Calculated properties

Formula, Symmetry, System, Functional, Remark, Result
Rh, No. 225, "freestanding 1.14-nm-thick (100)-oriented thin film, 6 atomic layers, with 6.9 H atoms/nm² adsorbed in an ordered layer on the top face, 300 K, current along [011]", RPBE on rescaled r2SCAN geometries, not checked against measurements, ballistic conductance per width G/W at -0.2 eV relative to the Fermi level 20.9 G₀/nm; ballistic conductance per width G/W at -0.1 eV relative to the Fermi level 20.3 G₀/nm; ballistic conductance per width G/W at +0.1 eV relative to the Fermi level 20.0 G₀/nm; ballistic conductance per width G/W at +0.2 eV relative to the Fermi level 21.9 G₀/nm
Co, No. 194, "freestanding 2.97-nm-thick (0001)-oriented thin film, 15 atomic layers, 300 K, current along [1-100]", r2SCAN on rescaled PBEsol geometries, not checked against measurements, ballistic conductance per width G/W at -0.2 eV relative to the Fermi level 36.9 G₀/nm; ballistic conductance per width G/W at -0.1 eV relative to the Fermi level 37.9 G₀/nm; ballistic conductance per width G/W at +0.1 eV relative to the Fermi level 39.9 G₀/nm; ballistic conductance per width G/W at +0.2 eV relative to the Fermi level 41.8 G₀/nm
NiAl, No. 221, "freestanding 1.82-nm-thick (110)-oriented thin film, 9 atomic layers, with 8.6 H atoms/nm² adsorbed in an ordered layer on the top face, 300 K, current along [1-10]", r²SCAN, not checked against measurements, ballistic conductance per width G/W at -0.2 eV relative to the Fermi level 15.6 G₀/nm; ballistic conductance per width G/W at -0.1 eV relative to the Fermi level 15.9 G₀/nm; ballistic conductance per width G/W at +0.1 eV relative to the Fermi level 17.5 G₀/nm; ballistic conductance per width G/W at +0.2 eV relative to the Fermi level 18.0 G₀/nm
Mo, No. 229, "freestanding 2.23-nm-thick (110)-oriented thin film, 10 atomic layers, 300 K, current along [1-1-1]", PBEsol + non-self-consistent spin-orbit coupling on rescaled r2SCAN geometries, not checked against measurements, ballistic conductance per width G/W at -0.2 eV relative to the Fermi level 36.0 G₀/nm; ballistic conductance per width G/W at -0.1 eV relative to the Fermi level 36.5 G₀/nm; ballistic conductance per width G/W at +0.1 eV relative to the Fermi level 39.6 G₀/nm; ballistic conductance per width G/W at +0.2 eV relative to the Fermi level 42.9 G₀/nm
MoP, P-6m2, "free-standing 0.8 nm thick (0001) film, 5 atomic layers, both faces Mo-terminated, with 5.5 N atoms/nm² adsorbed in an ordered layer on the top face, 300 K, current along [1-100]", r²SCAN, not checked against measurements, conductance per unit width in the ballistic limit 4.13 G₀/nm; ballistic Landauer conductance per cross-sectional area G/A 0.403 ×10¹⁵ S/m²; Sharvin conductance per unit area relative to the bulk value 0.679; CRTA conductivity divided by the bulk value at identical τ 0.248
PtSi, No. 62, "freestanding 0.72-nm-thick (010)-oriented thin film, 4 atomic layers, 300 K, current along [100]", PBEsol + non-self-consistent spin-orbit coupling on rescaled r2SCAN geometries, not checked against measurements, conductance per unit width in the ballistic limit 4.35 G₀/nm; ballistic Landauer conductance per cross-sectional area G/A 0.468 ×10¹⁵ S/m²; Sharvin conductance per unit area relative to the bulk value 1.04; CRTA conductivity divided by the bulk value at identical τ 0.572
CoAl, No. 221, "freestanding 1.87-nm-thick (111)-oriented thin film, 23 atomic layers, both faces Al-terminated, 300 K, current along [10-1]", r2SCAN on rescaled PBEsol geometries, not checked against measurements, conductance per unit width in the ballistic limit 10.5 G₀/nm; ballistic Landauer conductance per cross-sectional area G/A 0.432 ×10¹⁵ S/m²; Sharvin conductance per unit area relative to the bulk value 1.14; CRTA conductivity divided by the bulk value at identical τ 0.814
MoSi2, I4/mmm, "free-standing 0.68 nm thick (110) film, 3 atomic layers, with 5.6 O atoms/nm² adsorbed in an ordered layer on the top face, 300 K, current along [1-1-1]", r²SCAN, not checked against measurements, conductance per unit width in the ballistic limit 3.34 G₀/nm; ballistic Landauer conductance per cross-sectional area G/A 0.381 ×10¹⁵ S/m²; Sharvin conductance per unit area relative to the bulk value 2.82; CRTA conductivity divided by the bulk value at identical τ 1.72; ballistic conductance normalized to the clean-film value in the same crystallographic direction 0.672
RuAl, No. 221, "freestanding 0.78-nm-thick (111)-oriented thin film, 9 atomic layers, both faces Al-terminated, with 6.5 F atoms/nm² adsorbed in an ordered layer on the top face, 300 K, current along [1-21]", RPBE on rescaled r2SCAN geometries, not checked against measurements, conductance per unit width in the ballistic limit 5.98 G₀/nm; ballistic Landauer conductance per cross-sectional area G/A 0.590 ×10¹⁵ S/m²; Sharvin conductance per unit area relative to the bulk value 0.443; CRTA conductivity divided by the bulk value at identical τ 0.264; ballistic conductance normalized to the clean-film value in the same crystallographic direction 1.14
NiSi, Pnma, "free-standing 1.84 nm thick (010) film, 11 atomic layers, with 3.5 H atoms/nm² adsorbed in an ordered layer on the top face, 300 K, current along [100]", r²SCAN, not checked against measurements, conductance per unit width in the ballistic limit 12.0 G₀/nm; ballistic Landauer conductance per cross-sectional area G/A 0.505 ×10¹⁵ S/m²; Sharvin conductance per unit area relative to the bulk value 0.780; CRTA conductivity divided by the bulk value at identical τ 0.572; ballistic conductance normalized to the clean-film value in the same crystallographic direction 0.828
CoSi, No. 198, "freestanding 2.41-nm-thick (100)-oriented thin film, 44 atomic layers, both faces Co/Si-terminated and cut 0.87 Å above the next Co/Si layer, 300 K, current along the less conductive in-plane <100> axis", PBEsol on rescaled r2SCAN geometries, not checked against measurements; functionals differ widely on its moments, ballistic conductance per width G/W at -0.2 eV relative to the Fermi level 7.80 G₀/nm; ballistic conductance per width G/W at -0.1 eV relative to the Fermi level 5.36 G₀/nm; ballistic conductance per width G/W at +0.1 eV relative to the Fermi level 5.88 G₀/nm; ballistic conductance per width G/W at +0.2 eV relative to the Fermi level 5.17 G₀/nm
Ta, No. 229, "freestanding 1.81-nm-thick (111)-oriented thin film, 19 atomic layers, 300 K, current along [10-1]", RPBE on rescaled r2SCAN geometries, not checked against measurements; functionals differ widely on its moments, ballistic conductance per width G/W at -0.2 eV relative to the Fermi level 18.0 G₀/nm; ballistic conductance per width G/W at -0.1 eV relative to the Fermi level 16.4 G₀/nm; ballistic conductance per width G/W at +0.1 eV relative to the Fermi level 14.9 G₀/nm; ballistic conductance per width G/W at +0.2 eV relative to the Fermi level 13.7 G₀/nm
RhAl, Pm-3m, "free-standing 2.95 nm thick (110) film, 14 atomic layers, 300 K, current along [1-10]", RPBE on rescaled r2SCAN geometries, not checked against measurements, ballistic conductance per width G/W at -0.2 eV relative to the Fermi level 13.2 G₀/nm; ballistic conductance per width G/W at -0.1 eV relative to the Fermi level 13.3 G₀/nm; ballistic conductance per width G/W at +0.1 eV relative to the Fermi level 15.4 G₀/nm; ballistic conductance per width G/W at +0.2 eV relative to the Fermi level 18.5 G₀/nm
TaP, No. 109, "freestanding 0.66-nm-thick (100)-oriented thin film, 4 atomic layers, 300 K, current along [010]", PBEsol on rescaled r2SCAN geometries, not checked against measurements, conductance per unit width in the ballistic limit 3.49 G₀/nm; ballistic Landauer conductance per cross-sectional area G/A 0.409 ×10¹⁵ S/m²; Sharvin conductance per unit area relative to the bulk value 8.03; CRTA conductivity divided by the bulk value at identical τ 4.56
Ru, No. 194, "freestanding 0.43-nm-thick (0001)-oriented thin film, 2 atomic layers, 300 K, current along [11-20]", r²SCAN, not checked against measurements, conductance per unit width in the ballistic limit 8.71 G₀/nm; ballistic Landauer conductance per cross-sectional area G/A 1.58 ×10¹⁵ S/m²; Sharvin conductance per unit area relative to the bulk value 1.08; CRTA conductivity divided by the bulk value at identical τ 0.796
Cu, No. 225, "freestanding 1.79-nm-thick (100)-oriented thin film, 10 atomic layers, 300 K, current along [001]", RPBE on rescaled r2SCAN geometries, not checked against measurements, ballistic conductance per width G/W at -0.2 eV relative to the Fermi level 22.6 G₀/nm; ballistic conductance per width G/W at -0.1 eV relative to the Fermi level 23.2 G₀/nm; ballistic conductance per width G/W at +0.1 eV relative to the Fermi level 24.7 G₀/nm; ballistic conductance per width G/W at +0.2 eV relative to the Fermi level 24.8 G₀/nm
Al, No. 225, "freestanding 2.99-nm-thick (100)-oriented thin film, 15 atomic layers, 300 K, current along [011]", r²SCAN, not checked against measurements, ballistic conductance per width G/W at -0.2 eV relative to the Fermi level 48.5 G₀/nm; ballistic conductance per width G/W at -0.1 eV relative to the Fermi level 48.3 G₀/nm; ballistic conductance per width G/W at +0.1 eV relative to the Fermi level 49.1 G₀/nm; ballistic conductance per width G/W at +0.2 eV relative to the Fermi level 49.8 G₀/nm
Au, Fm-3m, "free-standing 1.17 nm thick (110) film, 8 atomic layers, 300 K, current along [1-10]", r²SCAN, not checked against measurements, ballistic conductance per width G/W at -0.2 eV relative to the Fermi level 13.7 G₀/nm; ballistic conductance per width G/W at -0.1 eV relative to the Fermi level 13.8 G₀/nm; ballistic conductance per width G/W at +0.1 eV relative to the Fermi level 14.2 G₀/nm; ballistic conductance per width G/W at +0.2 eV relative to the Fermi level 14.5 G₀/nm
Pt, No. 225, "freestanding 2.94-nm-thick (111)-oriented thin film, 13 atomic layers, 300 K, current along [10-1]", r2SCAN on rescaled PBEsol geometries, not checked against measurements, conductance per unit width in the ballistic limit 66.9 G₀/nm; ballistic Landauer conductance per cross-sectional area G/A 1.75 ×10¹⁵ S/m²; Sharvin conductance per unit area relative to the bulk value 0.862; CRTA conductivity divided by the bulk value at identical τ 0.714
CoSi2, No. 225, "freestanding 3.07-nm-thick (111)-oriented thin film, 30 atomic layers, both faces Si-terminated and cut 0.77 Å above the next Co layer, with 8.2 N atoms/nm² adsorbed in an ordered layer on the top face, 300 K, current along [1-21]", r²SCAN, not checked against measurements; the adsorbed layer is unstable against desorbing as molecules, conductance per unit width in the ballistic limit 27.7 G₀/nm; ballistic Landauer conductance per cross-sectional area G/A 0.699 ×10¹⁵ S/m²; Sharvin conductance per unit area relative to the bulk value 0.861; CRTA conductivity divided by the bulk value at identical τ 0.670; ballistic conductance normalized to the clean-film value in the same crystallographic direction 0.918
TiSi, No. 62, "freestanding 0.54-nm-thick (010)-oriented thin film, 3 atomic layers, 300 K, current along [001]", RPBE on rescaled r2SCAN geometries, not checked against measurements, ballistic conductance per width G/W at -0.2 eV relative to the Fermi level 3.20 G₀/nm; ballistic conductance per width G/W at -0.1 eV relative to the Fermi level 2.51 G₀/nm; ballistic conductance per width G/W at +0.1 eV relative to the Fermi level 2.49 G₀/nm; ballistic conductance per width G/W at +0.2 eV relative to the Fermi level 1.59 G₀/nm
Al3Sc, No. 221, "freestanding 0.61-nm-thick (100)-oriented thin film, 3 atomic layers, both faces Al-terminated, with 6 O atoms/nm² adsorbed in an ordered layer on the top face, 300 K, current along [011]", PBEsol on rescaled r2SCAN geometries, not checked against measurements, conductance per unit width in the ballistic limit 3.84 G₀/nm; ballistic Landauer conductance per cross-sectional area G/A 0.487 ×10¹⁵ S/m²; Sharvin conductance per unit area relative to the bulk value 0.844; CRTA conductivity divided by the bulk value at identical τ 0.700; ballistic conductance normalized to the clean-film value in the same crystallographic direction 0.689
Ag, No. 225, "freestanding 1.23-nm-thick (100)-oriented thin film, 6 atomic layers, 300 K, current along [011]", PBEsol + non-self-consistent spin-orbit coupling on rescaled r2SCAN geometries, not checked against measurements, conductance per unit width in the ballistic limit 13.6 G₀/nm; ballistic Landauer conductance per cross-sectional area G/A 0.866 ×10¹⁵ S/m²; Sharvin conductance per unit area relative to the bulk value 0.937; CRTA conductivity divided by the bulk value at identical τ 0.865
TaN, No. 187, "freestanding 1.01-nm-thick (0001)-oriented thin film, 7 atomic layers, both faces Ta-terminated, 300 K, current along [1-100]", PBEsol + non-self-consistent spin-orbit coupling on rescaled r2SCAN geometries, not checked against measurements; functionals differ widely on its moments, conductance per unit width in the ballistic limit 8.18 G₀/nm; ballistic Landauer conductance per cross-sectional area G/A 0.630 ×10¹⁵ S/m²; Sharvin conductance per unit area relative to the bulk value 33.3; CRTA conductivity divided by the bulk value at identical τ 32.5